| Formula | Case | Functional | Remark | Result |
|---|---|---|---|---|
| hexagonal La<sub>2</sub>O<sub>3</sub>(0001), initially bare, with 5.8 O per nm² each replaced by 2 Br | reaction O(surface) + 2 HBr(g) → 2 Br(surface) + H2O(g), 1.20 nm² surface cell | RPBE//r2SCAN+rVV10 | not checked against measurements; a rebuilt layer, which a real surface needn't reach | mean reaction energy between zero coverage and this coverage -2.38 eV; average reaction energy from 3.3 per nm² to this coverage -2.41 eV |
| AlN(0001) surface precovered with 3/4 ML NH<sub>2</sub> and 1/4 ML NH<sub>3</sub> atop Al, with 1.0 HCl per nm² then adsorbed | reaction HCl(g) → HCl(surface, split or whole), 1.00 nm² surface cell | r2SCAN+rVV10 | not checked against measurements; a rebuilt layer, which a real surface needn't reach; the polar slab has an unscreened field | mean reaction energy between zero coverage and this coverage -1.46 eV |
| restructured C54 TiSi<sub>2</sub>(001) with 15.3 O nm⁻² adsorbed on the initially bare surface | reaction O(g) → O(surface), 1.57 nm² surface cell | RPBE//r2SCAN+rVV10 | not checked against measurements; a rebuilt layer, which a real surface needn't reach | mean reaction energy between zero coverage and this coverage -6.53 eV |
| siloxane-bridged (0001) surface of α-quartz SiO<sub>2</sub>, initially bare, after substitution of 2 Cl for each of 0.7 O atoms per nm² | reaction O(surface) + Cl2(g) → 2 Cl(surface) + 1/2 O2(g), 1.44 nm² surface cell | rev-vdW-DF2//r2SCAN+rVV10 | not checked against measurements; a rebuilt layer, which a real surface needn't reach | mean reaction energy between zero coverage and this coverage 0.52 eV |
| initially clean Au(100) after adsorption of 23.8 F atoms per nm² | reaction HF(g) → F(surface) + 1/2 H2(g), 1.34 nm² surface cell | rev-vdW-DF2//r2SCAN+rVV10 | r2SCAN+rVV10 missed its lab check; a rebuilt layer, which a real surface needn't reach | mean reaction energy between zero coverage and this coverage 1.14 eV |
| Ge(100) slab with S surface coverage of 9.4 atoms per square nanometre, built from the bare p(2×2) surface with buckled dimers | reaction H2S(g) → S(surface) + H2(g), 1.28 nm² surface cell | rev-vdW-DF2//r2SCAN+rVV10 | r2SCAN+rVV10 missed its lab check on metals; a rebuilt layer, which a real surface needn't reach | mean reaction energy between zero coverage and this coverage -0.79 eV |
| rearranged form of amorphous Al2O3 with OH, after adsorbing 3.6 HF per nm² | reaction HF(g) → HF(surface, split or whole), 1.11 nm² cell | RPBE//r2SCAN+rVV10 | not checked against measurements; a rebuilt layer, which a real surface needn't reach; one patch of a glass that a learned potential made | average reaction energy from 1.8 per nm² to this coverage -0.97 eV |
| GaN(10-10), with one OH on each top Ga and one H on each top N, after adsorbing 8.1 HCl per nm² | reaction HCl(g) → HCl(surface, split or whole), 0.99 nm² cell | HSE06//r2SCAN+rVV10 | not checked against measurements; a rebuilt layer, which a real surface needn't reach | mean reaction energy between zero coverage and this coverage -0.89 eV; average reaction energy from 6.1 per nm² to this coverage -0.88 eV |